VCo$_3$ in Pm-3m, substitutional Hf on the vanadium site, 25% Hf by r2SCAN → density of electronic states g(E) within roughly 0.4 eV on either side of the Fermi level 0.917 states/eV per atom
Sr$_2$TiOsO$_6$ in Fm-3m, neutral Sr-site vacancy, 40-atom cell by PBEsol → density of electronic states g(E) within roughly 0.4 eV on either side of the Fermi level 0.466 states/eV per atom
Co$_2$NiCuAl$_4$ in Pmm2, substitutional Pd on the Co site (site 2 of 2), 1 in 8 by optB88-vdW → density of electronic states g(E) within roughly 0.4 eV on either side of the Fermi level 0.410 states/eV per atom
CaLaAl$_2$Si$_2$ in P-3m1, substitutional Na on the Ca site, 1 in 4 by r2SCAN → density of electronic states g(E) within roughly 0.4 eV on either side of the Fermi level 0.410 states/eV per atom